Calculated properties

With r2SCAN, we obtain for YIr2Al3 [P6/mmm] a mean Bader charge (Y) of 1.67 e, a mean Bader charge (Ir) of -3.42 e and a mean Bader charge (Al) of 1.72 e.
With r2SCAN+rVV10, we obtain for Li2AgBiBr6 [#5] a formation energy of -1.10 eV/atom.
Calculations on Sc6IrCu2 [#71] with r2SCAN yield a mean Bader charge (Ir) of -3.39 e and a mean Bader charge (Cu) of -1.73 e.
With r2SCAN+rVV10, we obtain for ordered NbTe0.5S1.5 [#6] an elastic constant (C46) of -2.4 GPa.